{"formula": "a-InGaZnO4 model prepared by cooling at 270 K/ps", "case": "Zn atom (bonded to 4 O; to 5 O without the defect; 1.73 Å from the defect) at an O vacancy holding one H (charge -1; as H on metal; the missing O was bonded to 2 In and 1 Ga; nearest metals Zn at 1.7 Å, In at 2.0 Å, In at 2.5 Å, Zn at 3.0 Å and Ga at 3.5 Å)", "xc": "LAK on r2SCAN geometries", "remark": "such values missed their lab check; a learned potential made the glass; it may ionize in a larger cell; metals trap two of the electrons, and in HSE06 such forms are almost never as stable as charge +1", "⁶⁷Zn quadrupole coupling constant (C_Q) [MHz]": -20.7}
{"formula": "gas-phase reaction Mo(OiPr)6 → MoH(OiPr)5 + Me2CO", "xc": "r2SCAN-D4//PBE0-D3(BJ)", "remark": "not checked against measurements", "enthalpy of activation at 298 K (one step) [kJ mol⁻¹]": 180.3}
{"formula": "a proton bound to O at the 180° domain wall on (010) in polar orthorhombic (Pca21) Hf0.5Zr0.5O2", "case": "with the tetragonal pattern kept and the polar layers in register, cations ordered in planes that alternate along c, charge +1, defect at (0.25, 0.25, 0.25) of the non-polar parent's cell, 4-fold O site, one defect per 53 Å² of wall, wall moving with oxygen staying in its cation tetrahedron", "xc": "r2SCAN+rVV10", "remark": "not checked against measurements", "Eb of the pristine domain wall (same wall area) [eV]": 0.141}
{"formula": "monoclinic P21/c HfO2 doped with 6.25% Sn on the cation sites", "case": "polar-phase (111) in-plane lattice, ε∥ = +2%, this phase in its lowest-energy epitaxial orientation, single quasirandom Hf30Sn2O64 supercell", "xc": "r2SCAN+rVV10", "remark": "not checked against measurements", "direction-averaged clamped-strain static permittivity": 18.1, "out-of-plane static dielectric constant (constant strain, long axis ~55° and twofold axis ~55° from the film normal, normal inside the obtuse angle)": 18.9, "direction-averaged optical permittivity": 4.71, "smallest eigenvalue of the static εr tensor at zero strain change": 15.4, "intermediate principal low-frequency dielectric constant at constant strain, ionic plus electronic": 19.1, "highest principal static relative permittivity at constant strain": 20.0}
{"formula": "initially bare TiN(100), then modified (added Cl: 11.2 per nm²)", "case": "recoil ejection of Cl from the surface, kick along the outward normal to the Cl atom, which has 1 Cl-Ti bond to the surface and is outermost, 0.71 nm² cell at 0 K", "xc": "r2SCAN molecular dynamics", "remark": "not checked against measurements", "estimated outward kinetic energy Ek retained by the chlorine atom after ejection by a recoil of 3.494 eV [eV]": 0.17, "estimated outward kinetic energy Ek retained by the chlorine atom after ejection by a recoil of 5.201 eV [eV]": 1.79}
{"formula": "a-SiCN:H with 39 at.% H (modeled as Si36N22C28H54)", "case": "reaction Si-CH3 + HF → Si-F + CH4 of one molecule with one Si-CH3 bond, lowest of all such bonds tested", "xc": "PBE0-D3(BJ) on r2SCAN+rVV10 geometries", "remark": "the same calculation in r2SCAN+rVV10 missed its lab check on reaction energies; the glass is a bond-switching model", "energy change on reaction (starting from the free gas and the empty glass, by-product lost to the gas phase, negative if energetically favoured) [eV]": -1.95}
{"formula": "Cl-adsorbed InP(110) (θ = 12.2 Cl/nm², initially adsorbate-free surface)", "case": "removal of one surface atom as InCl3(g), periodic surface cell, 1.47 nm² in area", "xc": "HSE06//r2SCAN+rVV10", "remark": "not checked against measurements; a rebuilt layer, which a real surface needn't reach; an upper bound", "lowest removal energy found among the sites, with any ligands supplied by the surface [eV]": 0.57}
{"formula": "trimethylsilylated α-cristobalite SiO2(101) (2.4 OSiMe3/nm², 2.4 OH/nm²)", "case": "C atom (in C2H6N; bonded to 3 H and N; C-N 1.46 Å; one of 2 alike) of reacted Sn(NMe2)4 (split into C4H12N2Sn (with no bond to the surface), C2H6N (on Si) and C3H9N (with CH3 from the slab, with no bond to the surface)), 0.61 nm⁻² coverage", "xc": "HSE06 ΔSCF on r2SCAN+rVV10 geometries", "remark": "its lab check passed, but had no case like this; one of several forms of this termination; other products may be lower", "C 1s binding energy (referenced to the vacuum level of the adsorbate-free surface, calibrated to one measured line) [eV]": 290.73}